Simulation summary

monoclinic HfO2 in P21/c, N on O's site next to interstitial Li, charge +1, spin 1/2, on the O site with 3 Hf at a mean 2.08 Å, about C1 symmetry, nucleus: Hf with 6 O at 2.07 to 2.23 Å, 1 N at 2.15 Å and 1 Li at 2.46 Å, 2.15 Å from the atom with the most spin
functional: HSE06
remark: this charge is never the stable one; the isotropic part lacks core polarization
¹⁷⁷Hf principal hyperfine coupling constant (smallest in magnitude): -15.2 MHz
¹⁷⁷Hf principal hyperfine coupling constant (middle by magnitude): -16.2 MHz
largest-magnitude principal value of the ¹⁷⁷Hf hyperfine tensor: -18.2 MHz